Simulation summary

Formula, Case, Functional, Remark, Result
oxygen vacancy near the a-SiO2/a-InGaZnO4 interface (model 2), "4.4 Å into the amorphous SiO2 from interface 2, at a site bonded to 2 Si", DFT-HSE06, one site in one model, "net spin magnetic moment in charge state +1 1 Bohr magnetons; nearest Si–Si spacing across the vacancy for q = +1 4.34 angstrom; peak single-atom spin from Hirshfeld population analysis, on Si, in the +1 charge state 0.72 Bohr magnetons"
near-interface oxygen vacancy at SiO2/4H-SiC(11-20), "3.9 Å into the amorphous SiO2 from interface 1, at a site bonded to 2 Si", DFT-HSE06, one site in one model, net spin magnetic moment in charge state +2 0.00 Bohr magnetons; nearest Si–Si spacing across the vacancy for q = +2 4.21 angstrom
Sn_Ga with added H near the a-Al2O3/a-InGaZnO4 interface, 0.6 Å into the amorphous InGaZnO4 from interface 1, DFT-HSE06, one site in one model, net spin magnetic moment in charge state +2 0.00 Bohr magnetons
complex of one oxygen vacancy and one added hydrogen atom near the boundary between an amorphous Al2O3 film and bixbyite-phase In2O3(001), 2.4 Å into the bixbyite In2O3 from interface 1, DFT-HSE06, one site in one model, "net spin magnetic moment in charge state +1 0.00 Bohr magnetons; nearest-neighbor distance of the H atom, to In, charge state +1 2.048 angstrom; IAO charge on the hydrogen atom (q = +1) -0.24 e"
free-standing pristine monolayer 1H-WSe2, in a periodic sheet of 81 atoms, r2SCAN+rVV10, -, total spin moment Ms 0.00 Bohr magnetons; radius of the widest straight channel through the sheet (to the nuclei) 1.91 Å
"near-interfacial V_O defect containing 2 added H atoms, a-HfO2 on a-InGa3Zn2O8", 6.3 Å into the amorphous InGa3Zn2O8 from interface 1, DFT-HSE06, one site in one model; the passivant doesn't stay bonded at the defect, net spin magnetic moment in charge state +2 0.00 Bohr magnetons
W on Hf's site in free-standing monolayer 1T-HfS2, -, DFT-HSE06, "such sites, shapes and spins missed their lab check", "M_tot (spin only, q = +2) 0.0 Bohr magnetons; separation between the W atom and its closest neighbour, S, for q = +2 2.27 angstrom; Bader net charge on tungsten in charge state +2 2.03 e; M_tot (spin only, q = +1) 1 Bohr magnetons; M_tot (spin only, q = 0) 2 Bohr magnetons; separation between the W atom and its closest neighbour, S, for q = 0 2.46 angstrom"
V_O + N near the interface of a-HfO2 on a-InGaZn4O7, 2.7 Å into the amorphous InGaZn4O7 from interface 1, DFT-HSE06, one site in one model, "net spin magnetic moment in charge state 0 1 Bohr magnetons; nearest-neighbor distance of the N atom, to Ga, charge state 0 1.914 angstrom; IAO charge on the nitrogen atom (q = 0) -1.11 e; peak single-atom spin from Hirshfeld population analysis, on N, in the 0 charge state 0.72 Bohr magnetons"
vacant N site near the interface of Si3N4 on both polar faces of GaN, "5.3 Å into the amorphous Si3N4 from interface 2, the N face, (000-1), of GaN against Si3N4, at a site bonded to 3 Si", DFT-HSE06, one site in one model, "net spin magnetic moment in charge state 0 1 Bohr magnetons; nearest Si–Si spacing across the vacancy for q = 0 2.33 angstrom; peak single-atom spin from Hirshfeld population analysis, on Si, in the 0 charge state 0.40 Bohr magnetons"
dangling-bond center on nitrogen bonded to two silicon atoms in the interfacial region of SiO2 on Si3N4, 6.0 Å into the amorphous Si3N4 from interface 2, DFT-HSE06, one site in one model, "net spin magnetic moment in charge state 0 1 Bohr magnetons; nearest-neighbor distance of the N atom, to Si, charge state 0 1.709 angstrom; IAO charge on the nitrogen atom (q = 0) -0.79 e; peak single-atom spin from Hirshfeld population analysis, on N, in the 0 charge state 0.69 Bohr magnetons"
V_O near the m-HfO2(001)/a-SiO2 interface, "1.5 Å into the monoclinic HfO2 from interface 1, at a site bonded to 3 Hf", DFT-HSE06, one site in one model, net spin magnetic moment in charge state +2 0.00 Bohr magnetons; nearest Hf–Hf spacing across the vacancy for q = +2 3.63 angstrom
"near-interfacial V_O defect containing 2 added H atoms, a-Al2O3 on a-InGa3Zn2O8", 1.1 Å into the amorphous InGa3Zn2O8 from interface 1, DFT-HSE06, one site in one model, net spin magnetic moment in charge state +2 0.00 Bohr magnetons
one F atom on free-standing monolayer h-BN with a four-atom hole (one N and its three neighbours) whose 6 rim atoms are replaced by O, at the transition state for passing through, RPBE-D3(0) on r2SCAN+rVV10 geometries, -, total spin moment Ms 1 Bohr magnetons
"Ag interstitial in hydrogenated amorphous silicon (a-Si:H, 10 at.% H)", "charge +1, mean over cells' lowest sites", DFT-r2SCAN, a learned potential made the glass, total magnetization 0 Bohr magnetons
interstitial H near the interface of amorphous Al2O3 on amorphous SiO2, "5.1 Å into the amorphous SiO2 from interface 1, bonded to 1 O at charge +1, bonded to 1 Si at charge -1", DFT-HSE06, one site in one model, "net spin magnetic moment in charge state 0 1 Bohr magnetons; IAO charge on the hydrogen atom (q = 0) 0.01 e; peak single-atom spin from Hirshfeld population analysis, on H, in the 0 charge state 0.90 Bohr magnetons"
As_ad on free-standing ML β-As, -, DFT-HSE06, "such sites, shapes and spins missed their lab check", "M_tot (spin only, q = +1) 0.0 Bohr magnetons; M_tot (spin only, q = 0) 1 Bohr magnetons; M_tot (spin only, q = -1) 0.0 Bohr magnetons"
"near-interfacial V_O defect containing 2 added H atoms, a-HfO2 on a-In2O3", 1.3 Å into the amorphous In2O3 from interface 1, DFT-HSE06, one site in one model; the passivant doesn't stay bonded at the defect, net spin magnetic moment in charge state +4 0.00 Bohr magnetons
isolated I adatom on an unsupported hBN monolayer, -, DFT-HSE06, "such sites, shapes and spins missed their lab check", "M_tot (spin only, q = -1) 0.0 Bohr magnetons"
interface between SiO2 and Si(001) in model 3, "Si dangling bond (backed by three Si, a centre of the Pb family) with added F near the interface, 0.9 Å into the Si from interface 1", DFT-HSE06, one site in one model, "net spin magnetic moment in charge state 0 0.00 Bohr magnetons; nearest-neighbor distance of the F atom, to Si, charge state 0 1.612 angstrom; IAO charge on the fluorine atom (q = 0) -0.54 e"
"Si dangling bond (backed by one Ge, one O and one Si) with added O near the interface of HfO2/SiO2 on Si0.75Ge0.25(001) strained to Si", "0.6 Å into the Si0.75Ge0.25 from interface 1, the upper (001) face of Si0.75Ge0.25 against SiO2", DFT-HSE06, one site in one model, "net spin magnetic moment in charge state 0 1 Bohr magnetons; nearest-neighbor distance of the O atom, to Si, charge state 0 1.544 angstrom; IAO charge on the oxygen atom (q = 0) -0.91 e; peak single-atom spin from Hirshfeld population analysis, on O, in the 0 charge state 0.16 Bohr magnetons"
Se-substitutional Cu in freestanding ML 2H-MoSe2, -, DFT-HSE06, "such sites, shapes and spins missed their lab check", "M_tot (spin only, q = -1) 2 Bohr magnetons; separation between the Cu atom and its closest neighbour, Mo, for q = -1 2.61 angstrom; Bader net charge on copper in charge state -1 0.04 e"
an O vacancy near the interface of HfO2/SiO2 on Si(001), "2.2 Å into the amorphous SiO2 from interface 4, the lower (001) face of Si against SiO2, at a site bonded to 2 Si", DFT-HSE06, one site in one model, net spin magnetic moment in charge state +2 0.00 Bohr magnetons; nearest Si–Si spacing across the vacancy for q = +2 3.93 angstrom
Mo-substitutional Os in freestanding ML 2H-MoS2, -, DFT-HSE06, "such sites, shapes and spins missed their lab check", "M_tot (spin only, q = 0) 0.0 Bohr magnetons; separation between the Os atom and its closest neighbour, S, for q = 0 2.31 angstrom; Bader net charge on osmium in charge state 0 0.62 e; M_tot (spin only, q = -1) 1 Bohr magnetons; separation between the Os atom and its closest neighbour, S, for q = -1 2.31 angstrom; Bader net charge on osmium in charge state -1 0.64 e"
single Sb atom on free-standing ML 1T-SnS2 with a top-bottom S vacancy pair at the shortest possible separation, at its deepest site, r2SCAN+rVV10, -, total magnetization 1 Bohr magnetons